{"formula": "elemental silicon (Si)", "case": "F–S defect pair (Fᵢ–S(Si)), charge 0, spin 1/2, about Cs symmetry, nucleus: F with 1 Si at 1.62 Å, part of the defect, 3.24 Å from the atom with the most spin", "xc": "r2SCAN on HSE06 geometries", "remark": "probably depends on the cell's size; sensitive to the k-mesh", "net spin on the atom (in its Voronoi cell) [electrons]": 0.017}
{"formula": "m-hafnium(IV) oxide", "case": "Li–Mg defect pair (Liᵢ–Mg(Hf)), charge 0, spin 1/2, about C1 symmetry, nucleus: Hf with 7 O at 2.08 to 2.25 Å, 2.25 Å from the atom with the most spin", "xc": "PBEsol on HSE06 geometries", "remark": "this charge is never the stable one", "net spin on the atom (in its Voronoi cell) [electrons]": -0.008}
{"formula": "4H-carborundum", "case": "Ir interstitial, 4H polytype, charge 0, spin 1/2, about C1 symmetry, nucleus: Si with 3 C at 1.81 to 2.03 Å and 1 Ir at 2.14 Å, 2.87 Å from the atom with the most spin", "xc": "r2SCAN on HSE06 geometries", "net spin on the atom (in its Voronoi cell) [electrons]": 0.027}
{"formula": "hafnium zirconate (HfZrO₄)", "sg": "Pc, #7", "case": "Ta–Ga defect pair (Ta(Hf)–Ga(Hf)), polar orthorhombic phase, Hf and Zr in alternate (001) planes, charge +1, spin 1/2, about C1 symmetry, nucleus: Ta with 7 O at 1.92 to 2.27 Å, part of the defect, 4.22 Å from the atom with the most spin", "xc": "r2SCAN on HSE06 geometries", "remark": "a lower, rearranged state exists", "net spin on the atom (in its Voronoi cell) [electrons]": 0.000}
{"formula": "monoclinic ZrO2", "sg": "P21/c", "case": "Cl on O's site next to F on O's site, charge +1, spin 1/2, on the O site with 3 Zr at a mean 2.09 Å and the O site with 3 Zr at a mean 2.09 Å, about C1 symmetry, nucleus: Zr with 7 O at 2.05 to 2.28 Å, 3.18 Å from the atom with the most spin", "xc": "hybrid DFT (HSE06)", "net spin on the atom (in its Voronoi cell) [electrons]": 0.108, "net s spin on the atom (in its PAW sphere) [electrons]": 0.007, "net d spin on the atom (in its PAW sphere) [electrons]": 0.074, "net f spin on the atom (in its PAW sphere) [electrons]": 0.001}